Crystal & Space group & Functional & Remark & Hole mass (harmonic mean over directions) [m_e] \\
\hline
monoclinic Cd4Mg2Se5Te & Cm, No. 8 & BLYP+D3(BJ) & - & 0.354 \\
K6H4IBr & C2/m & GGA-PBEsol & doubtful & 3.791 \\